We ran band alignment in G0W0 (on r2SCAN's bands) on a (101)-oriented surface of tetragonal Cs2HfI4Cl2 (space group #139) (against: water) (remark: about 0.3 eV more on a face of like energy; the crystal distorts in a learned potential) and found that its E(O2/H2O) − E_VBM (G0W0, pH 7) is 1.89 eV.